a Si dangling bond (backed by two Si and one O) with P in place of the Si near the interface of HfSiO4 on Si(001), 0.6 Å into the Si from interface 2, the lower (001) face of Si against HfSiO4
functional: HISS
remark: one site in one model; not checked against measurements
passivation reaction energy (negative if exothermic) exchanging atoms with black P and Si (Fermi level at mid-gap of Si): -0.44 eV